At the rev-vdW-DF2 level, adsorbed BH3 on Me-amd-precovered (2.4 nm⁻²) Ru(10-15) (1.69 nm² cell, Me-amd: N,N'-dimethylacetamidinate) (remark: this method missed its lab check on clean surfaces; the clean surface's cell may differ in width) shows an adsorption energy relative to that on the clean surface (positive = destabilized) of 0.23 eV.
According to r2SCAN+rVV10//rev-vdW-DF2, HCHO adsorbed on Mo(110) with a precoverage of 1.7 C6H6 nm⁻² (slab area 1.75 × 10⁻¹⁴ cm² per cell) (remark: the same calculation in rev-vdW-DF2 missed its lab check on clean surfaces; the clean surface's cell may differ in width) has an adsorption energy relative to that on the clean surface (positive = destabilized) of 0.00 eV.